Calculated properties

compound & symmetry & system & theory & remark & formation energy [eV per atom] & lab value \\
\hline
ordered CuAlS$_{0.5}$Se$_{1.5}$ & C2, no. 5 & - & r²SCAN & doubtful: it includes the strain energy of another functional's geometry & -0.81 & - \\
TiGeO$_{4}$ & P$\bar{4}$2$_{1}$m, no. 113 & - & MACE-MPA-0 (machine-learned potential) & - & -2.45 & - \\
VMo$_{3}$N$_{4}$ & P$\bar{3}$m1, no. 164 & - & GGA-PBE & - & -0.57 & - \\
HgZnS2 & P3m1 & - & MACE-MPA-0+D3(BJ) (machine-learned potential) & - & -0.50 & - \\
Cu$_{2}$TiP$_{2}$Cl$_{2}$ & Fmm2, no. 42 & - & PBE+D3(BJ) & - & -0.39 & - \\
CaMg$_{2}$ & P6$_{3}$/mmc, no. 194 & - & r²SCAN+D3(BJ) & doubtful: it includes the strain energy of another functional's geometry & -0.12 & formation enthalpy -0.136 eV/atom \\
quaternary Heusler MnCoNiSn & F-43m & - & rVV10 & - & -0.06 & - \\
CrCl3 & - & sheet & GGA-PBE & doubtful: it includes the strain energy of another functional's geometry & -1.18 & - \\
Ti$_{3}$Co$_{3}$Ge$_{2}$Si & P$\bar{6}$, no. 174 & - & r²SCAN & - & -0.61 & - \\
LAO & P6$_{3}$/mmc, no. 194 & - & GGA-PBE & - & -3.06 & LaAlO3 (R-3c): formation enthalpy -3.7185 eV/atom (298 K) \\
Cd3HgZn2Te6 & Cm & - & LDA & doubtful: it includes the strain energy of another functional's geometry & -0.30 & - \\
Ag$_{3}$Au$_{3}$Sn$_{2}$ & R$\bar{3}$m, no. 166 & - & LDA & doubtful: it includes the strain energy of another functional's geometry & 0.00 & - \\
Mg$_{3}$CdZn$_{2}$Te$_{6}$ & Pm, no. 6 & - & SevenNet-l3i5 (machine-learned potential) & - & -0.67 & - \\
zinc metastannate & Cm, no. 8 & - & GGA-PBEsol & - & -1.45 & - \\
Ta$_{3}$VO$_{10}$ & P4mm, no. 99 & - & TPSS & doubtful: it includes the strain energy of another functional's geometry & -2.51 & - \\
MgLa6Al & P4/mmm & - & GGA-PBE & doubtful: it includes the strain energy of another functional's geometry & -0.07 & - \\